[RPBE at r2SCAN's lattice] wurtzite ZnO [P63mc], Ag on Zn's site next to S on O's site, charge 0, nearly C3v symmetry, local vibrational mode: the 2nd highest of 3, in a phonon gap (remark: its lab check passed, but had no case like this): harmonic vibrational wavenumber = 356 cm^-1
[HSE06-D3(BJ)//r2SCAN+rVV10 with a ωB97M-V cluster correction] amorphous SiO2 with 1.4 free OH per nm², etch step (*O)3Si(OH) + HF(g) → (*O)2SiF(OH) + *OH (HF breaking the Si-O back bond, with a neighbouring group of the surface as the proton's relay), at the Si that starts bonded to O at 1.62, O at 1.64, O at 1.64 and O at 1.66 Å, whose 1.64 Å bond breaks, 1.45 nm² cell (remark: not checked against measurements; one patch of a glass that a learned potential made; one site of one small amorphous model; other bonds change too; the surface is metastable, as it has a lower form): product energy relative to the separated reactants = -1.06 eV
[r2SCAN+rVV10] hydroxylated m-ZrO2(001) (7.5 bridging OH nm⁻²) after exchange of 5.6 OH nm⁻² for Cl, reaction OH(surface) + 1/2 Cl2(g) → Cl(surface) + 1/2 O2(g) + 1/2 H2(g), 1.07 nm² slab cell (remark: not checked against measurements): average reaction energy from zero to this coverage = 1.56 eV
[HSE06] diamond-cubic germanium, indium-vacancy pair (In_Ge–V_Ge), at the measured lattice, charge 0, spin 1/2, about C2h symmetry, nucleus: Ge with 3 Ge at 2.46 to 2.50 Å and 1 In at 2.87 Å, with the most spin, mean of 2 alike (remark: probably depends on the cell's size; sensitive to the k-mesh; rough, as it's sensitive to the k-mesh; the isotropic part lacks core polarization): ⁷³Ge Fermi contact hyperfine interaction = -97.6 MHz, ⁷³Ge axial hyperfine parameter b (defined by A∥ = a + 2b) = -7.67 MHz
[PBEsol on HSE06 geometries] 4H-silicon carbide, rhenium at the silicon position, 4H polytype, charge +2, spin 1/2, on the quasi-cubic site of Si, about C1 symmetry, nucleus: Si with 4 C at 1.86 to 1.92 Å, 3.11 Å from the atom with the most spin, mean of 3 alike: local spin population from Voronoi analysis = 0.025 electrons
[HSE06 (partly with r2SCAN force constants) + T-matrix and Boltzmann transport] bixbyite indium sesquioxide [#206], nitrogen interstitial, charge state +3, free-carrier scattering neglected (remark: the same calculation in r2SCAN missed its lab check on dopants that give free carriers; the defect's scattering is probably a little low; rough, as an atom is too loosely held to be harmonic): kL (300 K, defect conc. 1e17 cm⁻³) = 12.8 W/m·K, κL at room temperature with 1 × 10¹⁸ defects/cm³ = 12.7 W/m·K, kL (300 K, defect conc. 1e19 cm⁻³) = 12.2 W/m·K, lattice contribution to the thermal conductivity at room temperature with 1 × 10²⁰ defects per cm³ = 9.59 W/m·K
[r2SCAN+rVV10 on rescaled rev-vdW-DF2 geometries] one tantalum atom incorporated substitutionally on the silicon sublattice of tetragonal MoSi2 at 2.3 Å below the Mo/Si-terminated (110) surface (remark: the same calculation in rev-vdW-DF2 missed its lab check on pure metals): energy to replace one silicon atom with tantalum using the elemental solids as reservoirs = 1.85 eV, E_segr from a like site at 4.5 Å depth to this site (negative if exothermic) = -0.42 eV
[r2SCAN+rVV10] a shorted capacitor of wurtzite AlN (0001) between O-ended RuO2(101) electrodes, 8 cation planes thick, rutile RuO2 strained to fit the film, single domain, polarized from bottom to top, with one N vacancy in the outermost layer at the bottom interface, one per 50 Å², neutral cell, planes counted from the interface that the polarization points away from (remark: not checked against measurements; an electrode reconstructed; the defect may be spread over several sites): out-of-plane polar cation–anion displacement in cation layer 1 = 0.88 Å, out-of-plane polar cation–anion displacement in cation layer 2 = 0.57 Å, out-of-plane polar cation–anion displacement in cation layer 3 = 0.57 Å, out-of-plane polar cation–anion displacement in cation layer 4 = 0.57 Å, out-of-plane polar cation–anion displacement in cation layer 5 = 0.57 Å, out-of-plane polar cation–anion displacement in cation layer 6 = 0.57 Å
[harmonic transition-state theory on rev-vdW-DF2] elementary step cyclo[C(CHCH)CH(O)CHCHCH]* + O* -> cyclo[C(CHC)CH(O)CHCHCH]* + OH* on the Rh(100) surface (remark: this method missed its lab check on barriers): common logarithm of the rate constant of the forward reaction in s⁻¹ per site, at 200 °C and unit coverages = 5.2, common logarithm of the rate constant of the forward reaction in s⁻¹ per site, at 300 °C and unit coverages = 6.5, common logarithm of the rate constant of the forward reaction in s⁻¹ per site, at 400 °C and unit coverages = 7.4, lg(k_rev/s⁻¹) at 300 °C, site-normalised, unit coverages = 6.1
[HSE06 on r2SCAN geometries] amorphous phase of In-Ga-Zn-O with 1:1:2 cation stoichiometry, Zn atom (with a share of the trapped electrons; neighbours O at 1.95, 2.02 and 2.10 Å; nearest metal In at 2.69 Å; 1.61 Å from the defect) at an O vacancy (charge 0; the missing O was bonded to 2 In and 2 Zn; nearest metals Zn at 1.6 Å, In at 1.9 Å, In at 2.4 Å, Zn at 2.6 Å and Ga at 3.3 Å) (remark: such values missed their lab check; a learned potential made the glass; the sign means little, as η is near 1): ⁶⁷Zn quadrupolar coupling constant C_Q = -14.9 MHz, quadrupolar asymmetry parameter ηQ = 0.94
[r²SCAN] amorphous In-Ga-Zn oxide (In:Ga:Zn = 3:1:1), O atom (bonded to 3 In and 1 Ga at 2.05 to 2.32 Å), defect-free, quenched sample 5 (remark: such values missed their lab check; a learned potential made the glass; the sign means little, as η is near 1): ¹⁷O quadrupole coupling C_Q (eQV_zz/h) = 2.74 MHz, quadrupolar asymmetry parameter ηQ = 0.91
[RPBE on r2SCAN geometries] TaSi2 [P6222], Nb on Si's site (remark: not checked against measurements): defect formation energy of dissolved Nb, chemical potentials fixed by bulk Nb and bulk Si = 1.92 eV
[r2SCAN ΔSCF on r2SCAN+rVV10 geometries] am-Al2O3 with a surface OH concentration of 7.2 per nm², N atom (in C16H41N4Ta; bonded to H, 2 C and Ta) of reacted Ta(NtBu)(NEt2)3 (turned into C16H41N4Ta (with H2 from the slab, on O)), surface coverage 0.45 nm⁻² (remark: its lab check passed, but had no case like this; one small patch, and a learned potential made the glass; the surface is metastable, as it has a lower form; other products may be lower): N 1s binding energy (referenced to the vacuum level of the adsorbate-free surface, calibrated to one measured line) = 404.92 eV
[LAK on r2SCAN geometries] amorphous phase of InGaZnO4 (270 K/ps quench), metal atom (of those within 4 Å) whose 1s level changes most at an O vacancy (charge +2) (remark: such values missed their lab check, which had only other elements; a learned potential made the glass; some sites aren't minima in HSE06; some sites include a lasting rearrangement of the glass): ¹¹⁵In C_Q magnitude (mean of 14 In sites) = 285 MHz, smallest ¹¹⁵In NMR quadrupolar coupling magnitude C_Q among 14 sites where the atom in question is indium = 131 MHz, upper end of the range of ¹¹⁵In C_Q magnitudes at 14 indium sites = 494 MHz, 1σ width of the distribution of indium-115 quadrupolar coupling (C_Q) magnitudes over 14 In sites = 97 MHz, mean absolute ¹¹⁵In NQCC (C_Q) for the 8 sites with 5 O in the first coordination shell = 269 MHz
[RPBE] Sn at the coincidence interface of Ru(0001) with bcc Ta(110), one impurity atom per 0.76 nm², near-coincidence match of 6:5 surface cells, in-plane rotation 19.5°, misfit accommodated by straining the tantalum 0.2% and -1.8% (remark: the same calculation in r2SCAN missed its lab check; an idealized interface, with no sites tried inside the Ta; the conductor would break within itself first): Rice-Wang embrittlement energy per solute atom, signed negative for embrittlers and positive for cohesion enhancers, solute ending up on the Ta fracture surface = -1.26 eV
[HISS] rutile GeO2 [P42/mnm], Rh on Ge's site, net spin 1 μB at charge 0 and 0 μB at charge -1: ΔQ (0/-1) = 0.84 amu^½ Å, max. atomic displacement, 0/-1 = 0.06 Å
[r2SCAN+rVV10 on r2SCAN geometries] TiN [Fm-3m], cleavage through a sheet of Pt on Ti sites in the (100) plane, 2.79 Pt per nm² or 1 per 4 primitive cells of the plane, neutral cell, cut between atomic planes 2.12 Å apart, with Ti and N outermost on both sides (remark: not checked against measurements): E_seg per Pt atom (bulk → relaxed cleavage surface, negative values weaken cohesion) = -2.05 eV, relative change in relaxed W_sep vs. the pure crystal = -25.7 %, relaxed work of separation W_sep (both surfaces combined) = 2.66 J/m2
[rev-vdW-DF2 with HSE06 band edges] Zn2SnO4 [P4122], Er on Sn's site, with the pure elements as reservoirs (remark: the guest's 4f shell is frozen; not checked against measurements): energy of defect formation with the Fermi level at the gap centre = -2.49 eV, thermodynamically stable charge state at EF = E_VBM + Eg/2 = -1 e
[rev-vdW-DF2] Al(CH3)2 adsorbed on Al-terminated γ-TiAl(110) precovered with 17.5 Al per nm², slab cell with a surface area of 1.37 nm² (remark: an adsorbed state may be short-lived): nearest-neighbour distance from adsorbate Al to surface Al = 2.73 Å, d(Al–C) in the adsorbate = 1.97 Å, d(C–H) in the adsorbate = 1.10 Å
[rev-vdW-DF2] WSe2 multilayer of 6 layers stacked AbA/CaC/BcB/CaC/AbA/BcB from the bottom up, atomic planes listed from the bottom, A/B/C for anions and a/b/c for cations (remark: not checked against measurements): in-plane lattice constant held at the single-layer value = 3.299 Å, dipole potential step (upper vacuum relative to lower vacuum) = -53.4 mV, P_2D (out of plane, positive upward) = -0.473 pC/m
[RPBE on r2SCAN geometries] RhAl [Pm-3m], Mn on Al's site, rich limits set by the pure elements or spontaneous vacancies, ignoring other compounds (remark: not checked against measurements): heat of solution of bulk manganese at the Rh-rich limit = -0.74 eV, heat of solution of bulk manganese at the Al-rich limit = 0.85 eV
[r²SCAN] amorphous In-Ga-Zn oxide (In:Ga:Zn = 2:1:2), O atom (bonded to 2 In and 1 Zn; 3.48 Å from the defect) at interstitial H (charge +1; as a hydroxyl; nearest metals Zn at 2.4 Å, In at 2.7 Å, In at 2.7 Å, In at 2.8 Å and Zn at 2.9 Å) (remark: not checked against measurements; a learned potential made the glass; without the cell's charged background, about 0.2 eV higher per unit of positive charge; with the core hole its sign may differ): O 1s XPS binding energy shift (initial-state approximation) referenced to the mean of all O sites in the defect-free film = -0.77 eV, change in the atom's initial-state O 1s binding energy on introducing the defect = -0.18 eV
[r2SCAN+rVV10] GaN(0001), with NH2 on three in four of the top Ga atoms and NH3 on the rest, after adsorbing 5.7 HF per nm², 1.05 nm² cell (remark: the polar slab has an unscreened field): vacuum-referenced VBM of the slab's upper half = -5.51 eV, LUMO level of the upper half of the slab relative to vacuum = -2.11 eV
[optB86b-vdW on r2SCAN geometries] tungsten semicarbide [#162], vanadium interstitial (remark: not checked against measurements): solution energy of V relative to bulk V = 3.73 eV
[PBEsol] hydrogen-terminated diamond (111) surface with one H on each surface C, band of the C-H stretch of CH bonded to three C (16 modes per cell), 0.9 nm² per periodic cell (remark: not checked against measurements): surface-normal component of the infrared intensity per cell = 200 km/mol
[PBEsol ΔSCF on r2SCAN+rVV10 geometries] bare Cu(111), C atom (bonded to 3 H and C) of intact adsorbed C2H5, coverage 1.14 per nm² (remark: not checked against measurements): C 1s BE shift from C with 4 bonded H neighbors in CH4 vapor (WF of the adsorbate-free surface added) = -1.56 eV
[r2SCAN+rVV10 on r2SCAN geometries] iridium [#225], (210) cleavage, cleaved between atomic layers spaced 0.86 Å apart (remark: not checked against measurements): relaxed W_sep (1×1 cell, total for the two surfaces) = 7.58 J/m2, unrelaxed work of separation (both surfaces combined) = 8.07 J/m2, σ_max of the rigid traction–separation curve (estimated at the r²SCAN peak position) = 44.0 GPa
[rev-vdW-DF2] β-Si3N4(0001) with 6.0 NH2 and 6.0 NH per nm², band of the rock of NH2 bonded to Si (4 modes per cell) at the reacting site before the step N-H* + Hf(MeCp)2Me(OMe) → N-Hf(MeCp)2(OMe)* + CH4, 1.5 nm² cell (remark: not checked against measurements): surface-normal component of the infrared intensity per cell = 6.7 km/mol
[ωB97M-V//ωB97X-D3(BJ)] the gas-phase protolysis Rh(CH2CHCHCH2)Cp + CH3SH → Rh(CH2CHCHCH2)(CH3S) + CpH: Eckart tunnelling factor κ at 100 °C for the highest TS = 1, Eckart tunnelling factor κ at 200 °C for the highest TS = 1, Eckart tunnelling factor κ at 300 °C for the highest TS = 1, Eckart tunnelling factor κ at 400 °C for the highest TS = 1
[RPBE on r2SCAN+rVV10 geometries] ferroelectric orthorhombic (Pca2_1) Hf0.5Zr0.5O2(001) sandwiched between short-circuited Si-terminated CoSi2(001) electrodes, 8 cation planes thick, ordered alloy, fluorite-type CoSi2 strained to fit the film, abrupt single-domain model, polarization counted from cubic fluorite, with 1 O added for each outermost cation at its top interface, polarized toward the top interface (remark: not checked against measurements; the electrode is strained by up to 5.1%; an electrode reconstructed; includes any change in the interface's reconstruction): energy relative to the stoichiometric interface (O2 reference at 0 K, uncorrected) = -3.75 eV per O added
[LDA on PBEsol geometries] Al2La [#227], randomly located lanthanum vacancy defects (V_La), 18% of La sites, equivalent to 5.9 per 100 total lattice sites: density of states at the Fermi level = 0.53 states/(eV atom)
[r²SCAN] wz-ZnO with Al and compensating vacancies on 4.17% and 2.08% of the cation lattice sites, respectively, zero stress, one Zn45Al2O48 special quasirandom structure (SQS): cell parameter a = 3.228 Å, lattice parameter c = 5.196 Å